Computed values

* (110)-oriented RhCuGa2 surface in Fm-3m, cubic: RPBE (remark: on (110), next to Cu, Ga and Rh) barrier to splitting gaseous N2 in RPBE 3.72 eV, transition-state energy for splitting N2 in RPBE 3.718 eV, energy of N2's fragments side by side in RPBE 2.37 eV